## CuGa3As2Se2 (space group No. 115)
r²SCAN results
elastic shear modulus: 39 GPa
Young's modulus: 98 GPa

## Zr2NH2 (space group No. 164)
r²SCAN results
elastic shear modulus: 86 GPa
Young's modulus: 223 GPa

## Rb2(OH)I (space group No. 99)
r²SCAN+rVV10 results
elastic shear modulus: 9 GPa
Young's modulus: 21 GPa

## MgMo2CN2 (space group No. 194)
GGA-PBEsol results
elastic shear modulus: 206 GPa
Young's modulus: 500 GPa

## RhSn3 (space group No. 64)
r²SCAN results
elastic shear modulus: 49 GPa
Young's modulus: 125 GPa

## aluminium orthovanadate (space group No. 2)
r²SCAN results
elastic shear modulus: 104 GPa
Young's modulus: 259 GPa

## VW7 (space group Im-3m)
r²SCAN results
elastic shear modulus: 148 GPa
Young's modulus: 382 GPa

## Tl2BiInS4 (space group C2/m)
r²SCAN results
elastic shear modulus: 23 GPa
Young's modulus: 59 GPa

## Zn4In15GaO4N16 (space group No. 1)
r²SCAN+rVV10 results
elastic shear modulus: 51 GPa
Young's modulus: 138 GPa

## Cs2TiSnW2O8(AsO4)2 (space group No. 1)
r²SCAN results
elastic shear modulus: 16 GPa
Young's modulus: 40 GPa

## Nd3MoCr2B12 (space group No. 12)
r²SCAN results
elastic shear modulus: 186 GPa
Young's modulus: 423 GPa

## Fe9Sn (space group P4/m)
r²SCAN results
elastic shear modulus: 62 GPa
Young's modulus: 164 GPa

## PbAs2Te4 (space group No. 11)
r²SCAN+rVV10 results
elastic shear modulus: 15 GPa
Young's modulus: 38 GPa

## NaPbZrVO6 (space group No. 160)
r²SCAN results
elastic shear modulus: 30 GPa
Young's modulus: 82 GPa

## CuNb3O8 (space group P-1)
r²SCAN results
elastic shear modulus: 47 GPa
Young's modulus: 128 GPa

## CoNiBe6 (space group No. 123)
r²SCAN results
elastic shear modulus: 96 GPa
Young's modulus: 239 GPa

## Bi2FeGaO6 (space group Pc)
r²SCAN+U results
elastic shear modulus: 40 GPa

## TlBiHfTiO6 (space group No. 160)
r²SCAN results
elastic shear modulus: 39 GPa
Young's modulus: 105 GPa

## Fe4RuSi5 (space group No. 123)
r²SCAN results
elastic shear modulus: 126 GPa
Young's modulus: 328 GPa

## LaTa3O6 (space group P6322)
r²SCAN results
elastic shear modulus: 97 GPa
Young's modulus: 246 GPa

## Ti4Ru3 (space group I4/mmm)
r²SCAN results
elastic shear modulus: 104 GPa
Young's modulus: 267 GPa

## MgRh2Se4 (space group No. 227)
r²SCAN+rVV10 results
elastic shear modulus: 31 GPa
Young's modulus: 82 GPa

## InAlTe2IBr (space group No. 156)
r²SCAN+rVV10 results
elastic shear modulus: 11 GPa
Young's modulus: 27 GPa

## LiBe2GaSe4 (space group No. 31)
r²SCAN+rVV10 results
elastic shear modulus: 33 GPa
Young's modulus: 84 GPa